Crystal  Case  Theory  Bader charge of the Pd atom (defect charge +2) [e]  Bader charge of the Pd atom (defect charge +1) [e]  Bader charge of the Pd atom (defect charge 0) [e]  Bader charge of the Pd atom (defect charge -1) [e]  Bader charge of the Pd atom (defect charge -2) [e]  Bader charge of the Pd atom (defect charge -3) [e]
zircon (ZrSiO4)  Pd_Si  DFT-r2SCAN  1.59  1.53  1.38  1.23  0.94  0.58